DFT results

SevenNet-0 (machine-learned potential) run on BaCoIn3 (space group Pm-3m) finished: v_L (polycrystal) = 3.429 km/s, transverse wave speed c_T in a polycrystalline solid = 1.558 km/s, θ_D from elastic constants = 175.5 K